Calculations on the Cu (001)–bixbyite-structured In$_2$O$_3$ (110) interface with r2SCAN+rVV10 with HSE06 band edges yield a Schottky barrier to the conduction band of -0.04 eV. Calculations on a film of TaN on AlGaSb$_2$ (001) with r2SCAN with HSE06 band edges (remark: this method failed a lab check: a barrier's change between two contacts on one III–V crystal; this method failed a lab check: a barrier's change between two nitrides or other such compounds on Si or Ge) yield a Schottky barrier to the conduction band of 0.34 eV and a Schottky barrier to the valence band of 0.51 eV.